gaseous WCp2, name: bis(cyclopentadienyl)tungsten; binary-encounter-Bethe (BEB) theory on G0W0 levels//ωB97X-D3(BJ) (remark: not checked against measurements); Maxwell-averaged electron ionisation rate coefficient ⟨σv⟩ at Te = 2 eV: 3.9e-15 m³/s; Maxwell-averaged electron ionisation rate coefficient ⟨σv⟩ at Te = 3 eV: 1.8e-14 m³/s; Maxwell-averaged electron ionisation rate coefficient ⟨σv⟩ at Te = 5 eV: 7.4e-14 m³/s; Maxwell-averaged electron ionisation rate coefficient ⟨σv⟩ at Te = 10 eV: 2.9e-13 m³/s
Si3H8 on Ni/Si-terminated NiSi(111) with 0.6 iPr-dad nm⁻² preadsorbed, 1.54 nm² cell, iPr-dad: 1,4-diisopropyl-1,4-diazabutadiene; rev-vdW-DF2 (remark: an adsorbed state may be short-lived); adsorbate net charge from Bader charge analysis: -0.08 e; change in work function due to adsorption: 0.11 eV; maximum harmonic vibrational wavenumber of the adsorbate: 2143 cm⁻¹